r2SCAN molecular dynamics run on MgO (magnesia) [Fm-3m], lattice O atom given an initial recoil energy, primary knock-on atom with 6 bonds to Mg, initial kinetic energy 27.1 eV, directed along [-0.73 -0.14 -1], 37° from head-on with a bonded neighbor, aimed 0.6 Å wide of the O atom 2.9 Å ahead, one 184-atom simulation at 0 K finished: number of surviving Mg vacancies = 0.00, number of surviving O vacancies = 1, number of surviving interstitials, off-site atoms and antisites = 2, number of same-species replacements = 0.00, final distance of the primary recoil atom from its original lattice site = 3.0 Å